According to DFT (r2SCAN), CaPt6B4 (P-3m1, No. 164) (without spin polarization) has a volume of 15 Å³/atom.
According to hybrid DFT (HSE06), ThOF2 (C2/m, No. 12) has a calculated band gap of 6.8 eV.